r2SCAN+rVV10 predicts that CsBr2Cl6 [C2/c] has an average Bader volume per Cs atom of 38.0 Å3, an average Bader volume per Br atom of 31.9 Å3 and an average Bader volume per Cl atom of 28.6 Å3.

r2SCAN predicts that YSbS [P4/nmm] has an average Bader volume per Y atom of 15.4 Å3, an average Bader volume per Sb atom of 28.1 Å3 and an average Bader volume per S atom of 28.1 Å3.

r2SCAN+rVV10 gives Rb2PuSnTe4 [P2/m] an average Bader volume per Rb atom of 30.3 Å3, an average Bader volume per Pu atom of 23.2 Å3, an average Bader volume per Sn atom of 24.6 Å3 and an average Bader volume per Te atom of 48.4 Å3.

r2SCAN gives DyZn5Al3 [I4/mmm] an average Bader volume per Dy atom of 16.9 Å3, an average Bader volume per Zn atom of 17.5 Å3 and an average Bader volume per Al atom of 14.4 Å3.

r2SCAN+rVV10 predicts that Pb3(AsO4)Br3 [R3m] has an average Bader volume per Pb atom of 25.9 Å3, an average Bader volume per As atom of 7.6 Å3, an average Bader volume per O atom of 15.5 Å3 and an average Bader volume per Br atom of 41.3 Å3.

r2SCAN gives Sr3Ca2Pt2 [C2/m] an average Bader volume per Sr atom of 27.3 Å3, an average Bader volume per Ca atom of 23.6 Å3 and an average Bader volume per Pt atom of 52.0 Å3.

r2SCAN predicts that Zr2Mn5B4 [Fmmm] has an average Bader volume per Zr atom of 13.1 Å3, an average Bader volume per Mn atom of 11.6 Å3 and an average Bader volume per B atom of 10.6 Å3.

r2SCAN gives CaMnRhAs2 [I-4m2] an average Bader volume per Ca atom of 14.0 Å3, an average Bader volume per Mn atom of 12.2 Å3, an average Bader volume per Rh atom of 19.9 Å3 and an average Bader volume per As atom of 23.7 Å3.

r2SCAN predicts that cubic Laves phase GdFe2 has an average Bader volume per Gd atom of 17.4 Å3 and an average Bader volume per Fe atom of 16.5 Å3.

r2SCAN+rVV10 predicts that Na4SiSe4 [Pnma] has an average Bader volume per Na atom of 10.3 Å3, an average Bader volume per Si atom of 8.2 Å3 and an average Bader volume per Se atom of 44.8 Å3.

r2SCAN gives CaZn(SO4)2 [C2/m] an average Bader volume per Ca atom of 12.4 Å3, an average Bader volume per Zn atom of 8.7 Å3, an average Bader volume per S atom of 3.5 Å3 and an average Bader volume per O atom of 14.9 Å3.

r2SCAN+rVV10 predicts that SrSnS2 [Pmn21] has an average Bader volume per Sr atom of 18.6 Å3, an average Bader volume per Sn atom of 23.8 Å3 and an average Bader volume per S atom of 31.2 Å3.

r2SCAN predicts that MgZrIrCu [F-43m] has an average Bader volume per Mg atom of 5.3 Å3, an average Bader volume per Zr atom of 13.4 Å3, an average Bader volume per Ir atom of 28.9 Å3 and an average Bader volume per Cu atom of 17.5 Å3.

r2SCAN+rVV10 predicts that TlTaOBr4 [C2] has an average Bader volume per Tl atom of 28.7 Å3, an average Bader volume per Ta atom of 11.1 Å3, an average Bader volume per O atom of 14.4 Å3 and an average Bader volume per Br atom of 33.4 Å3.

r2SCAN gives NiPd5Cu2 [Pbam] an average Bader volume per Ni atom of 10.9 Å3, an average Bader volume per Pd atom of 15.3 Å3 and an average Bader volume per Cu atom of 11.0 Å3.

r2SCAN predicts that Sc8RhPd2 [C2/m] has an average Bader volume per Sc atom of 13.9 Å3, an average Bader volume per Rh atom of 41.5 Å3 and an average Bader volume per Pd atom of 37.8 Å3.